Computed values

We ran rev-vdW-DF2 on scission of surface-bound SiBr₃CH₃ into surface-bound SiBr₃ and CH₃ on W(110) (remark: this method missed its lab check; the path may rise further; only an estimate, as no saddle converged; further bonds break past the saddle) and found that its ETS − EIS, with the adsorbed reactant as initial state is 0.13 eV and its Ea,app (from the gas-phase reactant) is -0.81 eV.
We ran RPBE//rev-vdW-DF2 on CHCHCC* dissociation into C₂H₂* and C2* on the Al/Ir-terminated IrAl(110) surface and found that its ETS − EIS, with the adsorbed reactant as initial state is 1.42 eV.
When the reaction BH2OC(CF3)(CHC(CF3)(O))* → BHOC(CF3)(CHC(CF3)(O))* + H* on Ir(211) is calculated with rev-vdW-DF2 (remark: this method missed its lab check; a bond is so stretched that an adsorbate may be little more than its pieces; the barrier may be far too high, as the path may not begin at the reactant's lowest pose), the ETS − EIS, with the adsorbed reactant as initial state is 0.44 eV.
When *Al(CH₃)F₂ → *Al(CH₃)F + *F over Rh(111) is calculated with optB88-vdW//rev-vdW-DF2 (remark: the same calculation in rev-vdW-DF2 missed its lab check; the saddle has no imaginary mode on a rigid slab), the ETS − EIS, with the adsorbed reactant as initial state is 1.18 eV and the Ea,app (from the gas-phase reactant) is -0.07 eV.